Computed values

Formula	Symmetry	Functional	Remark	Energy of mixing ΔE_mix (reference states: SrNiRuGe2 and SrNiRuSi2, both in space group I-4m2) [meV per atom]
RuNiSrSiGe	C2221, orthorhombic	vdW-DF-cx	doubtful: it includes the strain energy of another functional's geometry	-3.543